With HSE06+D3(BJ), we obtain for RuCaAs (P4/nmm) (remark: without LO-TO splitting) a highest-frequency Γ mode without LO–TO splitting of 274 cm⁻¹.